DFT results

Crystal	Space group	Method	Result
monoclinic SnHgCs₂Se₄	C2/c	r²SCAN+rVV10	elongation of the Wulff shape 1.01; particle flatness (Wulff model) 1.32; percentage area of the main crystallographic form in the equilibrium habit 21 %; average surface energy of the equilibrium crystal shape 0.27 J/m²; 5 nm particle formation energy -0.833 eV per atom; ECS sphericity 0.92
monoclinic Al₄CuTi₇(201)	Pm	r²SCAN	surface formation energy 1.89 J/m²